Computed values

Formula & Space group & Case & Theory & Highest power factor over relaxation time (300 K) [×10¹⁰ W/(m K² s)] & Highest power factor over relaxation time (600 K) [×10¹⁰ W/(m K² s)] & Highest power factor over relaxation time (900 K) [×10¹⁰ W/(m K² s)] \\
\hline
Cu$_{2}$GaAlS$_{4}$ & I$\bar{4}$2m & holes in the valence band & HSE06 with spin–orbit coupling & 9.8 & 36 & 64 \\
SrAg2SnS4 & I222 & electrons & HSE06 with spin–orbit coupling & 2.3 & 6.3 & 11 \\